At the r2SCAN+rVV10 level, Ba2NiZn [No. 38] shows a formation energy from the elements of 0.0 eV/atom. According to r2SCAN+U+rVV10, Fe2PdBr6Cl2 [No. 147] has a formation energy from the elements of -0.6 eV/atom. At the r2SCAN meta-GGA level, CuPS3 [P42/mnm] shows a formation energy from the elements of -0.3 eV/atom. According to r2SCAN meta-GGA, a random alloy of YN0.733S0.267 [Fm-3m] has a formation energy from the elements of -2.0 eV/atom.